When CrMnFeGe [#44] is calculated with r²SCAN, the volume per atom is 13.3 A^3/atom.

We ran r²SCAN on ZnGa3ON3 [#1] and found that its G-modulus is 87.9 GPa, its elastic modulus (E) is 226 GPa, its Poisson's coefficient ν is 0.28, its density ρ is 5.98 g cm⁻³, its inverse volume compressibility is 175 GPa and its universal anisotropy is 0.13.

When La4ZnTe3 [#65] is calculated with r²SCAN+rVV10, the volume per atom is 33.0 A^3/atom.

We ran r²SCAN+rVV10 on HfZr2S6 [#12] and found that its b-axis electron effective mass is 0.48 m_e, its effective electron mass at 23° to the [101] direction is 0.63 m_e and its effective electron mass at 2° to the [10−1] direction is 2.2 m_e.